Simulation summary

Calculations on Co3NiSi8 in Pm-3m (+1.5% biaxial strain in the (110) plane) with r2SCAN yield a resistivity at 300 K of 9.0 μΩ cm.